First-principles data

When C26H42N4 in P-1 is calculated with r2SCAN+rVV10, the calculated least direct gap is 3.09 eV.
We ran HSE06 on SrIn2UCl8 in Pmmm and found that its calculated least direct gap is 1.52 eV.